DFT results

O vacancy in amorphous In–Ga–Zn–O with a cation ratio In:Ga:Zn of 2:3:1, EF at the CBM, referenced to ½O2 / r²SCAN (remark: a learned potential made the glass; not checked against measurements) / SD of E_form over sites (charge state +2): 0.77 eV
nitrogen substituting for oxygen in amorphous InGaZnO4 with a low density of 5.24 g/cm³, Fermi level at Ec, μ referenced to ½E[N2] and ½E[O2] / r²SCAN (remark: a learned potential made the glass; not checked against measurements, and a related check on crystals missed) / SD of E_form over sites (charge state +1): 0.36 eV / SD of E_form over sites (charge state -1): 0.31 eV
interstitial H in amorphous In-Ga-Zn-O with an In:Ga:Zn atomic ratio of 2:1:1, EF at the CBM, referenced to ½H2 / DD-PBE0 (remark: a learned potential made the glass; not checked against measurements) / SD of E_form over sites (charge state +1): 0.24 eV / standard deviation σ of the site-resolved formation energies at charge -1 (hydridic H only at charge -1): 0.25 eV
interstitial H in amorphous In-Ga-Zn-O with an In:Ga:Zn atomic ratio of 1:3:2, EF at the CBM, referenced to ½H2 / HSE06 (remark: a learned potential made the glass; not checked against measurements) / SD of E_form over sites (charge state +1): 0.22 eV / standard deviation σ of the site-resolved formation energies at charge -1 (hydridic H only at charge -1): 0.21 eV
Cl on O's site in amorphous In-Ga oxide (In:Ga = 3:1), Fermi level at the conduction band minimum, against ½Cl2 and ½O2 / HSE06 (relaxed in HSE06) (remark: a learned potential made the glass; not checked against measurements; the sites that gave a value needn't be typical; some sites trap no further electrons; some of its traps are shallow in r2SCAN, and may ionise in a larger cell) / SD of E_form over sites (charge state -1): 0.86 eV
an O vacancy in amorphous In-Zn oxide (In:Zn = 1:5), Fermi level at the conduction band minimum, against ½O2 / DD-PBE0 (remark: a learned potential made the glass; not checked against measurements; some of its traps are shallow in r2SCAN, and may ionise in a larger cell) / SD of E_form over sites (charge state 0): 0.22 eV
interstitial Cl in amorphous In-Ga-Zn oxide (In:Ga:Zn = 3:1:1), Fermi level at the conduction band minimum, against ½Cl2 / HISS (remark: a learned potential made the glass; not checked against measurements) / SD of E_form over sites (charge state -1): 0.44 eV
O-site Cl dopant in amorphous InGaZnO (In/Ga/Zn = 5/1/6), Fermi level at Ec, μ referenced to ½E[Cl2] and ½E[O2] / HSE06 (remark: a learned potential made the glass; not checked against measurements; the sites that gave a value needn't be typical; some sites trap no further electrons; some of its traps are shallow in r2SCAN, and may ionise in a larger cell) / SD of E_form over sites (charge state -1): 0.66 eV